Simulation summary

| Formula | Symmetry | Case | Functional | Result |
|---|---|---|---|---|
| cubic Pd3Sb | Pm-3m, #221 | - | MS-PBEl | density of states within about 0.2 eV of the Fermi level 0.741 states/eV per atom; mean Fermi velocity 3.849 10⁵ m/s |
| rhombohedral Ti3MoC3N | R3m, #160 | -1.5% biaxial strain in the (10-10) plane | r2SCAN | density of states within about 0.2 eV of the Fermi level 0.356 states/eV per atom; energy relative to the unstrained cell 9.188 meV/atom; mean in-plane stress, positive in tension -10.04 GPa |